Computed values

an S vacancy near the interface of amorphous HfO2 on monolayer WS2, 1.5 Å into the monolayer WS2 from interface 1, at a site bonded to 3 W by HISS (remark: one site in one model; one charge is only metastable; the same calculation in HSE06 missed its lab check) → trap level Et(-1/-2) measured from EV of the WS₂ monolayer 2.26 eV
monoclinic HfO₂(-111) hydroxylated to 2.3 bridged and 2.3 terminal OH groups/nm², S atom (bonded to H and C, and to Hf of the surface; donating an H bond to O) of intact adsorbed EtSH, areal coverage of 0.76 per square nanometer by HSE06 ΔSCF on r2SCAN+rVV10 geometries (remark: its lab check passed, but had no case like this) → sulfur 2p3/2 ionisation energy referred to the adsorbate-free surface's vacuum level after calibration against a single measured line 168.24 eV
amorphous phase of In-Ga-Zn-O with 4:2:3 cation stoichiometry, O atom (bonded to 2 In and 1 Zn; to 2 In and 2 Zn without the defect; 2.35 Å from the defect) at an O vacancy (charge 0; the missing O was bonded to 2 In and 2 Zn; nearest metals In at 2.1 Å, Zn at 2.1 Å, Zn at 2.6 Å, In at 3.2 Å and In at 3.5 Å) by DFT-r2SCAN (remark: such values missed their lab check; a learned potential made the glass; it may ionize in a larger cell; includes a lasting rearrangement of the glass) → ¹⁷O NMR quadrupolar coupling parameter C_Q 5.78 MHz, quadrupolar asymmetry parameter ηQ 0.51
amorphous Ta₂O₅ with 4.7 OH per 100 Å² of surface, tetrakis(dimethylamido)hafnium adsorbed on a full inhibitor layer of ethanol (bound by EtOH + OH* → C2H5O* + H2O; 4.7 per nm²), less one molecule per cell,, 1.27 nm² supercell by r2SCAN+rVV10 (remark: not checked against measurements; one patch of a glass that a learned potential made; the slab has a lower form) → molecular adsorption energy, E(surface + molecule) − E(surface) − E(molecule) -1.99 eV
surface reaction C₂H₂(ads) → 2 CH(ads) on Rh(111) with CHC preadsorbed at a coverage of 3.0 nm⁻², surface cell area 1.01 nm² by rev-vdW-DF2 (remark: this method missed its lab check on clean surfaces' barriers; any barrier to entering the layer is left out) → transition-state energy relative to the gas-phase reactant -1.78 eV
proton bound to O at the 180° domain wall on (100) in tetragonal PbTiO3, strained to match SrTiO₃ in a and b, defect carrying charge +1 at (0, 0.5, 0.5) in units of the non-polar parent's lattice vectors, sheet density of one defect per 65 Å² of wall, wall translated with a flat profile by r2SCAN on r2SCAN+rVV10 geometries (remark: not checked against measurements) → ΔE‡ for motion of the undefected domain wall, same area of wall 0.331 eV
gas-phase ion-pair dissociation e⁻ + MnO₂Cl → MnO₂⁺ + Cl⁻ + e⁻ by r2SCAN-D4//ωB97X-D3(BJ) (remark: not checked against measurements; the double hybrid and the other functionals disagree; a ground state's spin is unsure) → thermochemical reaction threshold ΔE(0 K) 10.06 eV
amorphous phase of In-Ga-Zn-O with 3:1:2 cation stoichiometry, O atom (bonded to 1 In, 1 Ga and 2 Zn at 1.97 to 2.17 Å), melt-quench model no. 2, without defects by r2SCAN with semicore states (remark: such values missed their lab check; a learned potential made the glass) → ¹⁷O NMR quadrupolar coupling parameter C_Q -2.96 MHz
Pt(MeCp)Me3 adsorbed on bare α-Al2O3(0001), molecular adsorption, coverage 0.73 nm⁻² by r2SCAN+rVV10 → q_ads (Bader, net) 0.03 e, adsorption-induced change in vacuum level, ΔE_vac -0.43 eV
the reaction CH3CHCH2* → CH2CHCH2* + H* on Mo(321) by rev-vdW-DF2 (remark: this method missed its lab check) → activation energy from the adsorbed reactant 0.36 eV, transition-state energy relative to the gas-phase reactant -1.41 eV
CaF₂ [#225], boron incorporated on the calcium sublattice (BCa), best-case growth conditions for incorporation, μ_B = 0 eV and μ_Ca = -4.27 eV with the elemental standard states as zero by r2SCAN with HSE06 band edges (remark: a lower state may be missing; the defect may not keep this charge in a larger cell; an unsure finite-size correction; not checked against measurements) → formation energy in the -5 charge state with the Fermi level at the valence band maximum 47.84 eV
an isolated pair of neutral As and Tl atoms, lowest electronic state found, relative to the separate atoms by scalar-relativistic Hartree-Fock (remark: not checked against measurements; lacks spin-orbit coupling, which matters here) → two-body interaction energy at 1.1 Å separation 142.8 eV, two-body interaction energy at 1.2 Å separation 91.23 eV, two-body interaction energy at 1.3 Å separation 59.18 eV, two-body interaction energy at 1.4 Å separation 38.87 eV, two-body interaction energy at 1.5 Å separation 25.77 eV, two-body interaction energy at 1.6 Å separation 17.20 eV
Si₃₀C₁₀O₅₅H₃₀ model of organosilicate glass (SiCOH) with a methyl-to-silicon ratio of 1:3, one CO2 molecule, one supercell's bottleneck, ring window of 11 Si + 11 O atoms, centered 2.1 Å from the nearest atom of the guest-free host, minimum contact distance d(O–H) = 2.34 Å by transition-state theory on r2SCAN+rVV10 (remark: not checked against measurements; the glass is a bond-switching model; uncertain by an order of magnitude or more; a real film may be far more permeable) → common logarithm of that cell's permeation coefficient in mol/(m s Pa) for a dilute gas at 200 °C -19.0, common logarithm of that cell's permeation coefficient in mol/(m s Pa) for a dilute gas at 400 °C -17.7
monoclinic ZrO2 [P21/c], C on O's site, charge +2, spin 1, on the O site with 3 Zr at a mean 2.09 Å, about C1 symmetry, nucleus: Zr with 6 O at 2.09 to 2.26 Å and 1 C at 2.37 Å, 2.37 Å from the atom with the most spin by DFT-HSE06 (remark: this charge is never the stable one; the ground state is unsure; the isotropic part is numerically unsure by about 3 MHz; the isotropic part lacks core polarization) → isotropic component of the ⁹¹Zr hyperfine tensor -37.3 MHz
single Ru vacancy on Si-terminated RuSi(111) (CsCl type), bulk-terminated, minimum-surface-energy termination by RPBE (remark: the same calculation in r2SCAN missed its lab check on pure metals' adatoms; this ideal face wouldn't be stable in equilibrium) → Em 2.36 eV, ΔEf + ΔEm for diffusive transport, stoichiometric crystal at 300 °C 2.78 eV
C54-TiSi₂(001)/Cl (3.4 nm⁻²)/C54-TiSi₂(001) junction, layers listed bottom to top, close-packed rows aligned, a < b < c setting by RPBE (remark: the same calculation in r2SCAN missed its lab check; an idealized interface; the parted faces rebuild) → work of separation W_sep at the weakest plane 1.49 J/m2
aqueous [MoO3(C2H3O2)(C2H4O2)]⁻, distorted octahedral, singlet, ligand bound by 3 carboxyl O, protonated at carboxyl O; ligand, in any protonation state: acetate by B3LYP-D4/C-PCM with no outer waters → harmonic wavenumber of the highest-frequency mode 3182 cm-1
PtSi [#62], free-standing [001] nanowire (d = 0.44 nm), 6 atoms per unit cell, composition Pt₃Si₃, T = 300 K, transport along the wire axis by DFT-r2SCAN (remark: not checked against measurements; partly reconstructed from the ideal cut) → ballistic conductance at -0.2 eV relative to the Fermi level 0.134 G₀, ballistic conductance at -0.1 eV relative to the Fermi level 0.0030 G₀, ballistic conductance at +0.1 eV relative to the Fermi level 0.0015 G₀, ballistic conductance at +0.2 eV relative to the Fermi level 0.0678 G₀
amorphous phase of In-Ga-Zn-O with 5:1:3 cation stoichiometry, O atom (bonded to 2 In, 1 Ga and 1 Zn; 2.47 Å from the defect) at an O vacancy (charge 0; the missing O was bonded to 1 Ga and 2 Zn; nearest metals Ga at 1.6 Å, Zn at 1.7 Å, Zn at 1.7 Å, Zn at 3.0 Å and Zn at 3.2 Å) by DFT-r2SCAN (remark: such values missed their lab check; a learned potential made the glass) → ¹⁷O NMR quadrupolar coupling parameter C_Q -2.74 MHz, quadrupolar asymmetry parameter ηQ 0.18
[NiF₂(H₂O)₄] (solvent: water), S = 1 state in an octahedral environment by ωB97M-V/SMD//B3LYP-D4 with 12 explicit outer waters → total IAO charge on the outer water molecules 0.00 e
reactant complex of the gas-phase abstraction Ru(C6H6)(chd) + CH3 → Ru(cyclo[CH2CHCHCHCHCH])(C6H6) + CH4, doublet; chd: 1,3-cyclohexadiene by ωB97X-D3(BJ) → carbon–hydrogen distance for the bond that the reaction cleaves 1.10 angstrom, Mayer bond order of the C–H bond broken in the reaction 0.94, C–H distance (bond formed in the reaction) 3.18 angstrom, Mayer bond index of the C-H bond that the reaction creates 0.00
aqueous cleavage of the B-N bond of B(OH)2-NHBH2 (a cluster model of boron nitride) by water, microsolvated by 3 additional waters, in pure water, associative channel by ωB97M-V/SMD//B3LYP-D4 (remark: this method missed its lab check; a lower path may exist) → gas-phase electronic contribution to ΔG‡ at 25 °C 121.3 kJ mol⁻¹, continuum solvation contribution to the Gibbs energy of activation at 25 °C -55.8 kJ mol⁻¹, zero-point energy contribution to the Gibbs free energy of activation at 25 °C -4.1 kJ mol⁻¹, thermal enthalpy correction to ΔG‡ (excluding ZPE) at 25 °C -2.6 kJ mol⁻¹, entropic contribution (−TΔS‡) to the Gibbs free energy of activation at 25 °C 47.4 kJ mol⁻¹
H_i in a-Ga-Zn-O (Ga:Zn = 1:1), independent structural model 7 with 162 atoms by HISS + transition-state theory with r2SCAN prefactors (remark: a learned potential made the glass; the activation energy is too high, to judge by measurements) → log10 D (cm²/s) at 100 °C, q = +1 -19.6, log10 D (cm²/s) at 200 °C, q = +1 -15.7, log10 D (cm²/s) at 300 °C, q = +1 -13.2, log10 D (cm²/s) at 400 °C, q = +1 -11.4
amorphous phase of In-Ga-Zn-O with 1:1:2 cation stoichiometry, In atom (with a share of the trapped electrons; neighbours O at 2.12, 2.20, 2.26, 2.28 and 2.32 Å; nearest metal Ga at 2.93 Å; 3.22 Å from the defect) at interstitial H (charge -1; as a hydroxyl; nearest metals Zn at 2.3 Å, In at 2.5 Å, In at 2.8 Å, Zn at 2.8 Å and Ga at 3.1 Å) by DFT-r2SCAN (remark: a learned potential made the glass; it may ionize in a larger cell; metals trap two of the electrons, and in HSE06 such forms are almost never as stable as charge +1; includes a lasting rearrangement of the glass) → increase in s-electron count within the atomic sphere relative to the same atom without the defect 0.08